Simulation summary

GaCu6Pd12 (R-3), (32-51) slab by DFT (r2SCAN) -> work function 5.00 eV
Sn2BeMgAs4 (I-42m), elements: metals by r2SCAN+rVV10 -> lowest E_f (antisite pair) 0.38 eV
ordered In0.25Al0.75P (P-43m), beryllium-for-aluminum substitution (Be_Al) by r2SCAN, against HSE06's band edges -> distance of the deepest charge transition level from the closer band edge 0.17 eV, acceptor level above the VBM 0.17 eV
Mg4Bi2O9 (P-3c1) by PBE0 -> PBE0 band gap 3.56 eV
antiperovskite Mg3AsN (Pm-3m) by the RPA on formation and cohesion (on r2SCAN's orbitals) -> RPA atomization energy per atom 3.24 eV per atom
CsCl-type ReTi by DFT (r2SCAN) -> magnetic moment 0.00 μB per atom
BPS4 (I222), (011) slab by r2SCAN+rVV10 -> surface energy 0.12 J/m2
InBi3Se6 (R3m) by r2SCAN+rVV10 -> heat of formation -0.49 eV per atom